With HSE03, we obtain for Ge_Sn in SnZnCrSe4 (No. 74) (1-in-4 replacement) a net spin magnetisation per cell of 11.52 μB and a maximum spin magnetic moment on a single atom of 3.240 μB.
With vdW-DF-cx, we obtain for Mn_Sb (5-fold site) in stibnite Sb2S3 (1-in-16 replacement) a net spin magnetisation per cell of 4 μB and a maximum spin magnetic moment on a single atom of 3.525 μB.